Computed values

| Compound | Space group | Theory | Electronic DOS in a window of about ±0.2 eV centered on the Fermi energy [states/eV per atom] |
|---|---|---|---|
| Mo₃Ga₄ | Immm | GGA-PBEsol | 0.528 |